Simulation summary

We ran r²SCAN on VCu<sub>2</sub>Ge (I4/mmm) (-1% uniaxial strain parallel to [110]) and found that its mean transverse strain is 0.301 %. We ran PBEsol on TiTaRuCo<sub>3</sub> (R3m) and found that its formation energy is -0.26 eV/atom. When magnetite (Fe3O4) (Fd-3m) (+2% uniaxial strain along [110]) is calculated with HSE06, the net magnetic moment is 0.57 μB/atom. As measured, unstrained Fe3O4 (spinel, Fd-3m) has a saturation moment per atom of 0.576 μB. We ran HSE06 on Ga<sub>2</sub>S<sub>3</sub> (I4<sub>1</sub>md) (-1% uniaxial strain parallel to [001]) and found that its calculated band gap is 3.77 eV. Experimentally, unstrained Ga2S3 (Cc) has a band gap of 3.2 eV.